Simulation summary

Within DFT-HSE06, Ge2BiSbTe5 (Cm) (remark: doubtful: the gap is so narrow that the bands may be crossed or inverted) is found to have a calculated band gap of 0.14 eV.